Calculated properties

Formula, Case, Theory, Remark, Leaving-group distance d(Ti–O_lg) at the attacked Ti [Å], Ti–O_mol distance at the attacked Ti [Å], d(O_molecule–H_transferred) [Å], r(leaving O···transferred H) [Å]
non-crystalline TiSi2O6, "reaction Ti-O + H2O → Ti-OH + H-O of one molecule with one Ti-O bond, at one 1.8 Å bond picked as typical, with the attacked Ti bonded to 5 O, and the leaving O to 1 Si and 1 Ti at an angle of 123° to the bond, in the product", r²SCAN+rVV10, a learned potential made the glass; other bonds change too; the attacked bond doesn't fully break, 2.09, 2.22, 2.64, 1.01
non-crystalline SrTiO3, "reaction Ti-O + H2O → Ti-OH + H-O of one molecule with one Ti-O bond, at one 1.8 Å bond picked for a low transition state, with the attacked Ti bonded to 5 O, and the leaving O to 1 Ti and 3 Sr at angles of 100°, 100° and 106° to the bond, in the product", r²SCAN+rVV10, a learned potential made the glass; other bonds change too; the attacked bond doesn't fully break, 2.02, 2.13, 3.53, 0.98